transition-state theory on RPBE with rev-vdW-DF2's prefactor predicts that a single Pt adatom on uncoated RuAl(110) (remark: the same calculation in r2SCAN+rVV10 missed its lab check on barriers) has a rate per path of hopping in the easiest direction (25 °C) of 3200 s⁻¹, a rate per path of hopping in the easiest direction (100 °C) of 180000 s⁻¹, a rate per path of hopping in the easiest direction (250 °C) of 1.9e+07 s⁻¹ and a rate per path of hopping in the easiest direction (400 °C) of 2.5e+08 s⁻¹.
DFT-r2SCAN gives the Ge interstitial near the interface between HfO₂/SiO₂ and Si₀.₇₅Ge₀.₂₅(001) strained to Si (1.4 Å into the amorphous SiO2 from interface 4, the lower (001) face of Si0.75Ge0.25 against SiO2, bonded to 3 O at charge +2, bonded to 1 H + 1 O + 2 Si at charge 0) (remark: one site in one model; one charge is only metastable; the defect moves or rebonds away from this site; not converged with the cell's size; its depth differs with its charge; the same calculation in HSE06 missed its lab check) a transition level above valence band of Si0.75Ge0.25 (+1/0) of -2.15 eV.
rev-vdW-DF2 predicts that 6-layer MoS₂ in AbA BcB CaC BcB CaC BcB stacking (sites lettered from the bottom, anions in capitals) (remark: not checked against measurements; this method probably binds layers somewhat too strongly) has an interlayer binding energy (per interface) of 22.66 meV/Å².
RPBE on r2SCAN+rVV10 geometries predicts that In adatom on freestanding 1H-MoS₂ (monolayer, ε = 4% biaxial tension) with one S vacancy on each side, nearest to each other (remark: not checked against measurements; the saddle is unconfirmed; assumes that the spin changes freely) has a barrier to pass through the sheet from where it lands of 2.23 eV.
r2SCAN+rVV10 gives SiH2(NHtBu)2 adsorbed on hydroxylated bixbyite In2O3(111), with 3.4 bridging OH per nm² (coverage 0.56 per nm², reacted: split into SiC8H21N2 (on O) and H (on O), 1 Si-H bond opened) (remark: not checked against measurements; electrons probably enter the slab's conduction band, so it's sensitive to the cell and method; other products may be lower) a reactive adsorption energy from the gas (negative if exothermic) of -2.14 eV.
DD-r2SCAN + one-dimensional multiphonon theory with HSE06 coupling predicts that a C-on-O substitution (C_O) in ordered Hf₀.₅Zr₀.₅O₂ [No. 7] (on the O site with 2 Hf + 2 Zr neighbours at a mean 2.19 Å, net spin 0 μB at charge +2 and 1 μB at charge +1, in a metastable form at charge +2) (remark: one charge is never the lowest (negative U); other routes probably dominate; depends on where the coupling is taken; such values missed their lab check badly, and real capture can be far faster) has a direct multiphonon capture cross-section at 300 K (electron capture at charge +2) of 4.1e-21 cm².
rev-vdW-DF2 with HSE06 band edges predicts that a Ru-on-Zn substitution (Ru_Zn) in ordered Mg₀.₅Zn₀.₅Se [No. 115] (an ordered alloy, with the pure elements as reservoirs) (remark: not checked against measurements) has a formation energy with Fermi level in mid gap of 3.77 eV and a most stable charge with Fermi level in mid gap of 1 e.
r2SCAN on r2SCAN+rVV10 geometries gives reacted SiMe3Cl (split into C3H9Si (on O) and Cl (on La)) on hydroxylated hexagonal La2O3(0001), with 10.0 OH per nm² (coverage 0.83 per nm²) (remark: one of several forms of this termination; the surface is metastable, as it has a lower form; other products may be lower) a shift of the vacuum level by the adsorbate (relative to the adsorbate-free surface) of 0.72 eV.
r2SCAN+rVV10 predicts that a top Mn atom (originally bonded to 5 Cl) carrying 1 acnac (the surface has 1 Cl fewer; acnac = 4-iminopent-2-en-2-olate) on (101̄4) MnCl₂ surface (1.58 nm² cell) has a Bader charge of the Mn atom of 1.46 e, a total Bader charge of the ligands of -0.68 e, an outward displacement of the Mn atom of 0.42 Å, a length of the Mn atom's shortest bond to the surface of 2.50 Å and a number of the Mn atom's remaining bonds to the surface of 4.
DFT-r2SCAN predicts that a pair made of a missing Ga atom and a Si-on-In substitution (v_Ga–Si_In) in CuAu-I ordered In₀.₅Ga₀.₅As (In and Ga in alternate (001) planes (the real alloy is mostly random), charge -2, C1 symmetry, local vibrational mode: the 2nd highest of 3) has a harmonic wavenumber of 339 cm-1, a harmonic wavenumber (64-site cell, one k-point) of 347 cm-1 and a harmonic wavenumber (³⁰Si in place of ²⁸Si at the defect's Si) of 330 cm-1.
DFT-r2SCAN gives an O atom (bonded to 2 Ga and 1 Zn at 1.83 to 1.95 Å) in amorphous Ga-Zn oxide (Ga:Zn = 1:1) (defect-free, quenched sample 8) (remark: such values missed their lab check; a learned potential made the glass) a quadrupole coupling C_Q of ¹⁷O of 5.64 MHz and a field-gradient asymmetry η of 0.49.
RPBE//rev-vdW-DF2 predicts that the reaction CH3OH* → CH3* + OH* on Si/Ti-terminated Ti5Si3(0001) (remark: not checked against measurements; the program warned about an electronic state) has a reaction energy (each species adsorbed separately) of -2.67 eV.
PBEsol on r2SCAN geometries gives Rh on Si's site in WSi2 [I4/mmm] (rich limits set by the pure elements or spontaneous vacancies, ignoring other compounds) (remark: not checked against measurements; may not be converged with the cell's size) a solution energy (W-rich, Rh from bulk Rh) of 1.58 eV and a solution energy (Si-rich, Rh from bulk Rh) of 2.24 eV.
PBEsol on HSE06 geometries gives a Ru-on-Sn substitution (Ru_Sn) in rutile tin dioxide (charge 0, spin 1, about D2h symmetry, nucleus: Sn with 6 O at 2.06 to 2.07 Å, 3.19 Å from the atom with the most spin, mean of 2 alike) (remark: the isotropic part lacks core polarization) an isotropic ¹¹⁹Sn hyperfine coupling a of 239 MHz and an axial ¹¹⁹Sn hyperfine coupling b (A∥ = a + 2b) of 1.47 MHz.
rev-vdW-DF2 gives an ordered monolayer of the thiol C11H25NS (R-SH → RS* + ½ H2, R = 11-aminoundecyl) on clean TiN(100) surface (remark: not checked against measurements; a small difference, which magnifies errors) a reaction energy per added molecule (on going from 3.20 to 3.74 per nm², negative if favourable) of -1.6 eV and a reaction energy per added molecule (on going from 3.74 to 4.48 per nm², negative if favourable) of -2.5 eV.
rev-vdW-DF2 gives SiBr2Cl adsorbed on Si-terminated HfSi(210) (axes b < c < a) (remark: some starts fell apart, so it may be short-lived) a shortest bond from adsorbate Si to surface Hf of 2.63 Å, a shortest bond from adsorbate Br to surface Hf of 2.76 Å, a Cl-Si bond length within the adsorbate of 2.10 Å and a Si-Br bond length within the adsorbate of 2.50 Å.
harmonic transition-state theory on RPBE//rev-vdW-DF2 predicts that the reaction Mo(C6H6)(CO)3* + O* → Mo(CO)3* + cyclo[CH(O)CHCHCHCHCH]* on Mo(110) precovered with 9.1 O per nm² (1.75 nm² cell) (remark: the path's real top is probably higher; only an estimate, as no saddle converged; may be too fast, as any rise to the separated fragments isn't counted) has a log10 of the forward rate constant in s⁻¹ (200 °C, per site at unit coverages) of -33.2, a log10 of the forward rate constant in s⁻¹ (300 °C, per site at unit coverages) of -25.1 and a log10 of the forward rate constant in s⁻¹ (400 °C, per site at unit coverages) of -19.4.
ωB97X-D3(BJ) predicts that the gas-phase insertion reaction of SiCl₂ with RhH(CO)₄ giving Rh(SiHCl₂)(CO)₄ has a Rh-H distance (reacting bond in the first reactant) of 1.58 Å, a Rh-H Mayer bond order (reacting bond in the first reactant) of 0.78 and a Hirshfeld charge on the Rh in the first reactant of 0.16 e.
PBEsol on r2SCAN geometries gives amorphous Mo₂C with one Mo atom replaced by Bi (mean over sites) (remark: not checked against measurements; a learned potential made the glass; some hops differ from the host atom's; sites were chosen for an easy hop of the host's atom) a binding energy to a neighbouring Mo vacancy (positive if they attract) of 1.00 eV.
DFT-r2SCAN gives a Ga atom (bonded to 4 O; 2.99 Å from the defect) at an O vacancy holding one H (charge +1; as H on metal; the missing O was bonded to 2 In, 1 Ga and 1 Zn; nearest metals Ga at 1.7 Å, In at 2.2 Å, In at 2.3 Å, Zn at 2.7 Å and Ga at 3.2 Å) in In-Ga-Zn oxide (amorphous, 3:1:1 metal atomic ratio) (remark: not checked against measurements; a learned potential made the glass; includes a lasting rearrangement of the glass; without the cell's charged background, about 0.2 eV higher per unit of positive charge; with the core hole its sign may differ) an initial-state Ga 1s binding-energy shift (relative to its element's mean in the defect-free film) of 0.14 eV and an initial-state Ga 1s binding-energy shift (relative to the same atom without the defect) of -0.05 eV.
PBE0-D3(BJ) on r2SCAN+rVV10 geometries gives the reaction Si-O + NH3 → Si-NH2 + H-O of one molecule with one Si-O bond in amorphous Zn2SiO4 (at one 1.63 Å bond picked for a low transition state, with the attacked Si bonded to 4 O, and the leaving O to 1 Si and 2 Zn at angles of 112° and 141° to the bond) (remark: not checked against measurements; a learned potential made the glass; other bonds change too; the search is unsure in glasses with a metal; includes a lasting rearrangement of the glass) an energy of the molecule beside the bond before it reacts (relative to the free gas and the empty glass) of -1.00 eV.
r2SCAN+rVV10 predicts that Bi_5 cluster on uncovered β-Si₃N₄(0001) (unreacted with the surface) (remark: this method missed its lab check; the surface is metastable, as it has a lower form) has an energy of the heaped or upright form less the flat-lying form of 0.47 eV.
DFT-r2SCAN gives interstitial O near the interface of Al2O3 on cation-terminated In0.5Ga0.5As(001) (0.8 Å into the In0.5Ga0.5As from interface 2, the lower cation-terminated (001) face of In0.5Ga0.5As against Al2O3, bonded to 1 As + 1 In at charge 0, bonded to 1 Ga + 2 In at charge -2) (remark: one site in one model; one charge is only metastable; the same calculation in HSE06 missed its lab check) a transition level above valence band of In0.5Ga0.5As (0/-2) of 0.56 eV.
DFT-HSE06 predicts that Cl interstitial in an amorphous Ga-Zn mixed oxide (Ga:Zn = 1:5 by moles of metal) (at a site where it rests at charge -1 as a chloride ion, with Cl bonded to Zn at 2.33 Å, Zn at 2.54 Å, Zn at 2.66 Å, Zn at 2.82 Å, Fermi level at the conduction band minimum, against ½Cl2) (remark: a learned potential made the glass; not checked against measurements; one site in one model; includes a lasting rearrangement of the glass) has a formation energy (charge -1) of -1.18 eV.